Calculated properties

With r2SCAN+rVV10, we obtain for zinc-blende ZnTe a lattice thermal conductivity in its best direction at 300 K by the Boltzmann equation in r2SCAN of 20.58 W/(m K).

With r2SCAN+rVV10, we obtain for TaSb3O7(100) surface in P-1, #2 a surface energy of 0.5 J/m².